According to PBEsol+D3(BJ), substitutional arsenic on the oxygen site (As(O)) in CdO (No. 225) (doped with 12.5% arsenic) has a density of electronic states g(E) within roughly 0.4 eV on either side of the Fermi level of 0.279 states/eV per atom. According to HISS, substitutional tungsten on the iron site (W(Fe)) in FeIr₃ (No. 123) (1 of 8 replaced) has a density of electronic states g(E) within roughly 0.4 eV on either side of the Fermi level of 0.569 states/eV per atom, a spin polarization P close to the Fermi level of 4.29 %, a cell spin magnetic moment of 4.233 μ_B and a highest spin magnetic moment among all atomic sites of 3.782 μ_B. According to DFT-r2SCAN, P substituting for O in La2O (P4/mmm) (1 in 8) has a density of electronic states g(E) within roughly 0.4 eV on either side of the Fermi level of 0.850 states/eV per atom. According to DFT-HSE06, the neutral nitrogen self-interstitial (Nᵢ) in TaWMo₂N₄ (No. 5) (24 atoms per supercell) has a density of electronic states g(E) within roughly 0.4 eV on either side of the Fermi level of 0.297 states/eV per atom. According to DFT-PBEsol, substitutional zinc on the copper site (Zn(Cu)) in HfCuSn (No. 157) (1 of 9 replaced) has a density of electronic states g(E) within roughly 0.4 eV on either side of the Fermi level of 0.468 states/eV per atom. At the DFT-HSE06 level, substitutional silicon on the aluminum site (Si(Al)) (site 1 of 2) in W₃Mo₃Al₂ (No. 25) (1 of 8 replaced) shows a density of electronic states g(E) within roughly 0.4 eV on either side of the Fermi level of 0.359 states/eV per atom. According to HSE12, substitutional arsenic on the antimony site (As(Sb)) in Sc₄SbTe₃ (No. 65) (1 of 4 replaced) has a density of electronic states g(E) within roughly 0.4 eV on either side of the Fermi level of 0.449 states/eV per atom. At the v2-sregTM level, a neutral zirconium-site vacancy (V(Zr)) in C15 ZrCo₂ (No. 227) (24 atoms per supercell) shows a density of electronic states g(E) within roughly 0.4 eV on either side of the Fermi level of 1.353 states/eV per atom. According to DFT-r2SCAN, MoSi₅C₆ (No. 156) has a density of electronic states g(E) within roughly 0.4 eV on either side of the Fermi level of 0.170 states/eV per atom. According to r2SCAN+rVV10, substitutional lead on the aluminum site (Pb(Al)) in Sc₆Al₂N (No. 225) (1 of 8 replaced) has a density of electronic states g(E) within roughly 0.4 eV on either side of the Fermi level of 0.844 states/eV per atom. According to DFT-HSE06, neutral hydrogen in an interstitial position (Hᵢ) in Zr₃C₂ (No. 166) (35 atoms per supercell) has a density of electronic states g(E) within roughly 0.4 eV on either side of the Fermi level of 0.399 states/eV per atom. At the vdW-DF2 level, neutral tin on the indium site (Sn(In)) in InSn₂Se₄ (No. 122) (28 atoms per supercell) shows a density of electronic states g(E) within roughly 0.4 eV on either side of the Fermi level of 0.356 states/eV per atom.